First-principles data

rhombohedral Ti2TaNbN4 (R3m, No. 160), +1.6% (0001) biaxial strain, out-of-plane dimension fixed; PET-OMAD-S (machine-learned potential); strain-induced change in total energy 9.106 meV atom⁻¹; mean biaxial stress (tension positive) 8.791 GPa
cubic K2SeBr6 (Fm-3m, No. 225), uniaxial strain ε = -0.5% along [110]; r²SCAN; strain-induced change in total energy 0.077 meV atom⁻¹; uniaxial stress (tension positive) -0.113 GPa
tetragonal Ga2PSb (P-4m2, No. 115), biaxially strained by +2.4% in the (001) plane; CHGNet 0.3.0+D3(BJ) (machine-learned potential); strain-induced change in total energy 2.467 meV atom⁻¹; mean biaxial stress (tension positive) 0.617 GPa
tetragonal Ba2ZrTe4 (I4/mmm, No. 139), biaxially strained by -0.8% in the (001) plane; PET-OMat-S (machine-learned potential); strain-induced change in total energy 1.031 meV atom⁻¹; mean biaxial stress (tension positive) -0.527 GPa
tetragonal NbAs (I41md, No. 109), biaxially strained by -1% in the (110) plane; PBEsol; strain-induced change in total energy 4.900 meV atom⁻¹; mean biaxial stress (tension positive) -4.380 GPa
orthorhombic CdHgZnTe3 (Imm2, No. 44), +3% (001) biaxial strain, out-of-plane dimension fixed; CHGNet 0.3.0 (machine-learned potential); strain-induced change in total energy 11.63 meV atom⁻¹; mean biaxial stress (tension positive) 1.771 GPa
trigonal Sn2Ge5Si (P3m1, No. 156), biaxially strained by -0.8% in the (0001) plane; SevenNet-l3i5 (machine-learned potential); strain-induced change in total energy 0.904 meV atom⁻¹; mean biaxial stress (tension positive) -0.698 GPa
TaNbP2 (Cm), +1.6% biaxial strain in the (010) plane; PBEsol; strain-induced change in total energy 8.133 meV atom⁻¹; mean biaxial stress (tension positive) 5.199 GPa
BiSbSeTe2, 2D slab, biaxial in-plane strain ε = +2%; PBE; strain-induced change in total energy 5.485 meV atom⁻¹; mean normal membrane stress (tension positive) 1.300 N/m
cubic Co2FeAl (Fm-3m, No. 225), uniaxial strain ε = +1.5% along [001]; EAM (force field); strain-induced change in total energy 0.844 meV atom⁻¹; uniaxial stress (tension positive) 1.459 GPa
Hg2CuTi-type Mn2CoGe, +1% strain along [001], no Poisson relaxation; CHGNet 0.3.0 (machine-learned potential); strain-induced change in total energy 0.603 meV atom⁻¹; uniaxial stress (tension positive) 1.630 GPa
theta-Al2O3 (C2/m), +2.4% uniaxial strain along [001], other dimensions held; rigid-ion Morse (force field); strain-induced change in total energy 6.454 meV atom⁻¹; uniaxial stress (tension positive) 9.495 GPa
orthorhombic Sb2Se3 (Pnma, No. 62), +1.5% (100) biaxial strain, out-of-plane dimension fixed; PET-OMat-S+D3(BJ) (machine-learned potential); strain-induced change in total energy 3.344 meV atom⁻¹; mean biaxial stress (tension positive) 1.276 GPa
monoclinic ZrTa4C5 (C2/m, No. 12), biaxially strained by +1.6% in the (001) plane; PET-MAD-S 1.6 (machine-learned potential); strain-induced change in total energy 9.310 meV atom⁻¹; mean biaxial stress (tension positive) 7.955 GPa
tetragonal LaCuOSe (P4/nmm, No. 129), biaxially strained by -1% in the (110) plane; PBE; strain-induced change in total energy 1.658 meV atom⁻¹
HfZrTi2Si4 (Pm), -0.5% biaxial strain in the (001) plane; PET-OMat-S (machine-learned potential); strain-induced change in total energy 0.678 meV atom⁻¹; mean biaxial stress (tension positive) -1.341 GPa